DFT results

r2SCAN predicts that I trapped at a vacancy of Si in orthorhombic TiSi2 (Cmcm) (lowest-energy Si site, I coordinated by 4 Ti and 8 Si) has a closest I-Ti contact of 2.70 Å, a closest I-Si contact of 2.73 Å and an I offset from the closest perfect-lattice Si position (a vacancy) of 0.00 Å.